We ran PET-OMat-S (machine-learned potential) on AuCuHfIn (F-43m) and found that its longitudinal wave velocity of the polycrystalline aggregate is 3.581 km/s, its transverse elastic wave velocity in the polycrystal is 1.547 km/s and its elastic Debye temperature θD is 198.3 K. When Al3AuRu2 (P4/mmm) (in the Ru2CuAl3 lattice) is calculated with rMS-RPBEl, the electronic DOS in a window of about ±0.2 eV centered on the Fermi energy is 0.220 states/eV per atom. When AlGa3P4 (I-42m) is calculated with r2SCAN meta-GGA, the static dielectric constant is 10.9. When Se4SnZn2 (I-4) is calculated with SevenNet-l3i5+D3(BJ) (machine-learned potential), the volume is 25.0 Å3/atom.